Calculated properties

Sn₃O₂ (C222₁, No. 20) / r2SCAN+rVV10 / V/N 21.5 Å³/atom
Pd₂NiO₃ (Pnma, No. 62) / r2SCAN meta-GGA / net magnetization 0.00 μ_B/atom
GaY₃O₆ (Ia3̄, No. 206), no spin / r2SCAN+U / crystallographic density Dx 5.27 g cm⁻³
Nb₂FeO₇ (P1̄, No. 2) / r2SCAN+U+rVV10 / largest site-resolved magnetic moment 3.99 μB / volume magnetization μ0M 0.00 T / ferromagnetic stabilization energy relative to the lowest competing magnetic order -11 meV per magnetic atom
Hf4NbC5 (R-3m) / r2SCAN meta-GGA / V/N 12.2 Å³/atom
InSc₂N₃ (I4/mmm, No. 139) / r2SCAN meta-GGA / enthalpy of formation -1.39 eV/atom
CuMoO₄ (copper(II) molybdate) (C2/c, No. 15) / HSE06 hybrid DFT / HSE06 mean altermagnetic band splitting 0.043 eV
Ir₂CuO₆ (P4₂/mnm, No. 136) / r2SCAN+U+rVV10 / V/N 10.3 Å³/atom
TaWTe5 (P21/m), no spin / r2SCAN+rVV10 / V/N 27.4 Å³/atom
ScInS2 (P63/mmc) / AFQMC on the volume (with the RPA's size correction) / B0 (AFQMC) 54 GPa / AFQMC equilibrium volume 22.21 Å³/atom / relative AFQMC correction to the equilibrium volume -1.4 %
IrRu₃ (P6₃/mmc, No. 194) / r2SCAN meta-GGA / enthalpy of formation 0.01 eV/atom
Bi₂ZrY₂Se (P6₃/mmc, No. 194) / r2SCAN meta-GGA / V/N 27.5 Å³/atom
FeTlI₃ (Pnma, No. 62) / r2SCAN+U+rVV10 / bulk modulus K 24 GPa
Heusler SnZrNi₂, compare: mixture / LDA against the same mixture relaxed again / E(compound) − E(competing-phase mixture) in DFT-LDA 57 meV/atom
MgB₂C₂ (Pnnm, No. 58) / diffusion Monte Carlo on cohesion (with LDA's fixed nodes) / DMC cohesive energy 5.94 eV/atom
Rh₂Se₃ (R3̄c, No. 167) / r2SCAN+rVV10 / net magnetization 0.00 μ_B/atom
HfMnGe (P-62m) / r2SCAN meta-GGA / shear modulus μ 83 GPa / Young's modulus (Y) 203 GPa
CuSiO (Cmcm, No. 63) / r2SCAN meta-GGA / V/N 14.1 Å³/atom
MoMn₃N₄ (Pmn2₁, No. 31) / r2SCAN meta-GGA (remark: not an altermagnet) / current spin polarization along the optimal direction 0.00 % / max. AM spin splitting 0.00 eV / average altermagnetic (AM) splitting of opposite-spin bands 0.000 eV
TiCoO₄ (I4₁md, No. 109) / r2SCAN+U / V/N 9.6 Å³/atom
Li5BO4 (Pbca) / r2SCAN meta-GGA / V/N 7.9 Å³/atom
IrCu₂O₄ (P2/m, No. 10) / r2SCAN meta-GGA / crystallographic density Dx 8.25 g cm⁻³ / decomposition energy ΔEd (compound minus competing phases) 101 meV/atom / cohesion energy 4.50 eV/atom / Fermi-level density of states 0.26 per eV per atom
Cs₆Te₂S (I4/mmm, No. 139) / the RPA on the bulk modulus (on r2SCAN's orbitals) / random phase approximation (RPA) bulk modulus B 14 GPa
B-type samaria / r2SCAN meta-GGA (remark: 4f levels left out) / theoretical direct gap Eg^dir 4.41 eV; vs experimental value: Sm2O3 (B-form, C2/m): optical gap = 5.04 eV (film, 298 K, UV absorption edge)